First-principles data

r2SCAN run on a-In-Ga-O (cation ratio In:Ga = 2:1), In atom (bonded to 6 O; 3.63 Å from the defect) at interstitial H (charge -1; as H on metal; nearest metals In at 1.9 Å, In at 1.9 Å, In at 2.8 Å, In at 3.0 Å and In at 3.3 Å) (remark: not checked against measurements; a learned potential made the glass; usually not the lowest form at this charge; includes a lasting rearrangement of the glass; without the cell's charged background, about 0.2 eV higher per unit of positive charge; with the core hole its sign may differ) finished: initial-state In 1s binding energy relative to the average for indium in the defect-free film = 0.51 eV, change in the atom's initial-state In 1s binding energy on introducing the defect = 0.01 eV
PBEsol run on wolfram (space group Im-3m), Ga on W's site at the 1/2⟨111⟩ edge dislocation, Burgers vector b = 1/2⟨111⟩, ξ = ⟨112⟩, glide on (110), linear defect density of 1 per 7.7 Å finished: nearest-neighbor distance of Ga in the bulk = 2.76 angstrom, Löwdin atomic charge on Ga (bulk) = -0.80 e
r2SCAN run on Al (space group Fm-3m), under a constant hydrostatic pressure of 8 GPa, in tension along [100], other stresses relaxed, stress and strain counted from the hydrostatic state finished: tensile stress (true) at 1% extension = 1.36 GPa, tensile stress (true) at 2.5% extension = 3.33 GPa, tensile stress (true) at 5% extension = 6.38 GPa, tensile stress (true) at 7.5% extension = 9.21 GPa, tensile stress (true) at 10% extension = 11.8 GPa, tensile stress (true) at 12.5% extension = 14.0 GPa
HSE06 run on YRhGe (space group Pnma), at the r2SCAN equilibrium geometry, lattice constants ordered b < a < c finished: a-axis ρ₀λ figure of merit in the constant-mean-free-path approximation = 33.0 ×10⁻¹⁶ Ω m², product of bulk resistivity and electron mean free path for current along b, with constant mean free path = 18.5 ×10⁻¹⁶ Ω m², resistivity–mean free path product for transport along c, constant-λ approximation = 29.5 ×10⁻¹⁶ Ω m², ρ·λ (constant-MFP model, with ρ taken as 3/Tr σ) = 25.4 ×10⁻¹⁶ Ω m²
r2SCAN run on melt-quenched amorphous InGaZnO₄ (quench rate 3 K/ps), O atom (bonded to 1 In, 1 Ga and 1 Zn; 3.52 Å from the defect) at an O vacancy holding two H (charge +2; as one H on metal and a hydroxyl; the missing O was bonded to 3 In and 1 Zn; nearest metals In at 2.1 Å, In at 2.1 Å, In at 2.6 Å, Zn at 2.7 Å and Ga at 3.2 Å) (remark: such values missed their lab check; a learned potential made the glass) finished: ¹⁷O quadrupolar coupling constant C_Q = 3.22 MHz, η (EFG) = 0.47
HSE06 run on baddeleyite-type hafnium(IV) oxide, aluminum atom occupying a hafnium lattice site (Al_{Hf}), charge 0, spin 1/2, about C1 symmetry, nucleus: O with 1 Al at 1.93 Å and 2 Hf at 2.02 to 2.04 Å, 2.66 Å from the atom with the most spin (remark: a lower, rearranged state exists) finished: ¹⁷O A-tensor eigenvalue of smallest magnitude = 1.60 MHz, principal component of A(¹⁷O) with the second-largest magnitude = 1.69 MHz, oxygen-17 hyperfine interaction tensor eigenvalue farthest from zero = -10.3 MHz, core-polarization contribution to the ¹⁷O isotropic hyperfine coupling constant = 3.06 MHz
r²SCAN on r²SCAN+rVV10 geometries run on bare Ru(0001), reacted Mo(C6H6)2 (split into C12H10Mo (on Ru) and 2 × H (on Ru)), coverage 0.99 per nm² (remark: other products may be lower) finished: work function with the adsorbate present = 3.23 eV
r²SCAN ΔSCF on r²SCAN+rVV10 geometries run on bare (001) surface of C54-TiSi₂, O atom (bonded to H and C, and to Ti of the surface) of intact adsorbed EtOH, θ = 0.64 nm⁻² (remark: not checked against measurements; the thin slab distorts; the surface is metastable, as it has a lower form) finished: core-level O 1s binding-energy shift (relative to O bonded to H and C in gaseous EtOH, after adding the adsorbate-free surface's work function) = -0.83 eV, initial-state part of the O 1s shift (relative to O bonded to H and C in gaseous EtOH, after adding the adsorbate-free surface's work function) = 2.15 eV, final-state (screening) part of the O 1s shift (relative to O bonded to H and C in gaseous EtOH, after adding the adsorbate-free surface's work function) = -2.98 eV